Calculated properties

Task: estimate the DFT-r2SCAN result for Al₂Cu₄Zr₃ in C2/m.
Answer: σ_abs/V for a small spherical nanoparticle in water at λ = 400–700 nm 18 μm²/μm³ and σ_abs/V for a small spherical nanoparticle in water at λ = 700–1350 nm 6.1 μm²/μm³

Q: What does DFT-r2SCAN give for Al₁₃Au₉Y₄ in P-6m2?
A: The σ_abs/V for a small spherical nanoparticle in water at λ = 400–700 nm is 16 μm²/μm³ and the σ_abs/V for a small spherical nanoparticle in water at λ = 700–1350 nm is 5.3 μm²/μm³.

Q: What does DFT-r2SCAN give for Cu₂TiHfSi₄ in P4mm?
A: The σ_abs/V for a small spherical nanoparticle in water at λ = 400–700 nm is 13 μm²/μm³ and the σ_abs/V for a small spherical nanoparticle in water at λ = 700–1350 nm is 4.2 μm²/μm³.

Q: What does DFT-r2SCAN give for InCu₃Pd₁₂ in P4/mmm?
A: The σ_abs/V for a small spherical nanoparticle in water at λ = 400–700 nm is 18 μm²/μm³ and the σ_abs/V for a small spherical nanoparticle in water at λ = 700–1350 nm is 3.9 μm²/μm³.